{"compound": "(110)-oriented half-Heusler GePdZr surface", "system": "4.3 Å slab", "method": "DFT-HSE06", "ionization potential [eV]": 4.23}
{"compound": "Ge8S3Te5", "space_group": "Cm", "system": "neutral lithium at an interstitial site (Li_i), 32-atom simulation cell, with respect to the elemental phases", "method": "DFT-HSE06", "remark": "doubtful: it includes the strain energy of another functional's geometry", "formation energy [eV]": -0.05}
{"compound": "Ag3CuGe2Se8Zn2", "space_group": "C2", "method": "PBE0", "remark": "doubtful: it includes the strain energy of another functional's geometry", "energy of mixing from Ag2ZnGeSe4 and Cu2ZnGeSe4 in the I-42m structure [meV/atom]": 8.278}
{"compound": "zircon-type scandium vanadate", "space_group": "I4_1/amd", "system": "selenium atom occupying a vanadium lattice site (Se_V), 1 out of 6", "method": "DFT-PBEsol", "remark": "doubtful", "substitution energy [eV]": 7.50}
{"compound": "Pt5Zn2Al", "space_group": "Pbam", "system": "(100) surface, 8.1 Å film", "method": "DFT-r2SCAN", "work function [eV]": 4.87}
{"compound": "BaPtZn", "space_group": "P6_3/mmc", "method": "r2SCAN+SOC", "density of states within about 0.4 eV of the Fermi level [states/eV per atom]": 0.418}
{"compound": "D022 Pt3V", "space_group": "I4/mmm", "system": "copper atom occupying a vanadium lattice site (Cu_V), 1 out of 8", "method": "DFT-PBEsol", "remark": "doubtful: the cells may be in different spin or electronic states, so their differences needn't come from the stated change", "spin polarisation near the Fermi level [%]": 2.36, "net spin moment of the cell [μB]": 0.282, "largest spin moment on one atom [μB]": 0.531}
{"compound": "LaY5Bi6", "space_group": "C2/m", "method": "PET-OMAD-S (machine-learned potential)", "volume [Å³ per atom]": 31.3}
{"compound": "AuCuSi2Y2", "space_group": "P-6m2", "system": "neutral missing silicon atom (v_Si) (next to 3 Au), periodic cell with 24 atoms", "method": "DFT-HSE06", "density of states within about 0.4 eV of the Fermi level [states/eV per atom]": 0.378}
{"compound": "IrSi2Y2", "system": "film with its surfaces parallel to the (100) planes, slab thickness of about 13 Å, indexed in the ordered cell, Y atoms nearest the surface replaced with Sc", "method": "DFT-PBEsol", "mean distance to the nearest neighbour [Å]": 2.609, "height between the outermost atoms [Å]": 11.77, "distance from a replaced site to the nearest atom of the rest of the film [Å]": 2.761}
{"compound": "Mn2AlSi", "space_group": "P4/mmm", "system": "(110) surface, 8.1 Å film", "method": "DFT (LDA)", "remark": "doubtful: it includes the strain energy of another functional's geometry", "surface energy [J/m²]": 2.15}
{"compound": "Fe2P-type dicobalt phosphide", "system": "gold atom occupying a cobalt lattice site (Au_Co) (4-fold site), 1 out of 18", "method": "DFT-r2SCAN", "remark": "doubtful", "density of states within about 0.4 eV of the Fermi level [states/eV per atom]": 0.594, "spin polarisation near the Fermi level [%]": -51.41, "net spin moment of the cell [μB]": 8.407, "largest spin moment on one atom [μB]": 1.394}
{"compound": "CdHg4SSe4", "space_group": "I-4m2", "method": "DFT-PBEsol", "bulk modulus [GPa]": 53}
{"compound": "AgAl6Ca", "space_group": "P4/mmm", "method": "r2SCAN+SOC", "density of states within about 0.4 eV of the Fermi level [states/eV per atom]": 0.227}
{"compound": "CCr4N3Nb4", "space_group": "Amm2", "system": "neutral oxygen at an interstitial site (O_i), 24-atom simulation cell, with respect to the elemental phases", "method": "MS-PBEl", "remark": "doubtful: it includes the strain energy of another functional's geometry", "formation energy [eV]": 2.24}
{"compound": "Se4Ti5", "space_group": "I4/m", "system": "zirconium atom occupying a titanium lattice site (Zr_Ti) (7-fold site), 1 out of 15", "method": "DFT-HSE06", "substitution energy [eV]": -0.03}